[PBE0-D3(BJ)//ωB97X-D3(BJ)] gaseous Y(EtCp)3, name: tris(ethylcyclopentadienyl)yttrium (remark: not checked against measurements; more diffuse functions might bind the anion more): adiabatic electron affinity = 0.31 eV, vertical detachment energy (VDE) of the anion = 0.26 eV
[PBE0-D3(BJ)//ωB97X-D3(BJ)] gaseous ReI5, name: rhenium pentaiodide (remark: not checked against measurements): adiabatic electron affinity = 3.71 eV
[PBE0-D3(BJ)//ωB97X-D3(BJ)] gaseous Si(CF3)F, name: fluoro(trifluoromethyl)silicon (remark: this method's mean absolute error is over its lab check's limit): adiabatic electron affinity = 1.51 eV
[r2SCAN-D4//ωB97X-D3(BJ)] gaseous MnCpF, name: (cyclopentadienyl)fluoromanganese (remark: not checked against measurements; a ground state's spin is unsure; the ion may have a lower form): adiabatic electron affinity = 0.33 eV, vertical detachment energy (VDE) of the anion = 1.45 eV
[CCSD(T)//ωB97X-D3(BJ)] gaseous CH3OO, name: methylperoxyl radical: adiabatic electron affinity = 1.13 eV
[r2SCAN-D4//ωB97X-D3(BJ)] gaseous BMe2(OAc), name: (acetato)dimethylborane (remark: not checked against measurements; the ion is at best metastable; a dipole-bound anion wouldn't show in this basis): adiabatic electron affinity = -0.22 eV
[ωB97M-V//ωB97X-D3(BJ)] gaseous SnH(AsH3), name: (arsine)hydridotin (remark: not checked against measurements): adiabatic electron affinity = 0.85 eV
[B2GP-PLYP-D3(BJ)//ωB97X-D3(BJ)] gaseous AlMe2(Me-amd), name: (N,N'-dimethylacetamidinato)dimethylaluminium (remark: not checked against measurements; the ion is at best metastable; a dipole-bound anion wouldn't show in this basis): adiabatic electron affinity = -0.72 eV
[ωB97M-V//ωB97X-D3(BJ)] gaseous Ni(CO)3(PF3), name: tricarbonyl(trifluorophosphine)nickel (remark: not checked against measurements): adiabatic electron affinity = 0.13 eV, vertical detachment energy (VDE) of the anion = 2.62 eV
[B2GP-PLYP-D3(BJ)//ωB97X-D3(BJ)] gaseous CoCp(C2H4)2, name: (cyclopentadienyl)bis(ethylene)cobalt (remark: not checked against measurements; the double hybrid and the other functionals disagree): adiabatic electron affinity = -1.48 eV, vertical detachment energy (VDE) of the anion = -0.07 eV
[r2SCAN-D4//ωB97X-D3(BJ)] gaseous Ru(NH2)2, name: diamidoruthenium (remark: not checked against measurements; a ground state's spin is unsure; a structure keeps a stray imaginary mode): adiabatic electron affinity = 1.02 eV
[ωB97M-V//ωB97X-D3(BJ)] gaseous Pd(allyl)2, name: bis(allyl)palladium (remark: not checked against measurements; the ion is at best metastable): adiabatic electron affinity = -0.06 eV, vertical detachment energy (VDE) of the anion = 0.79 eV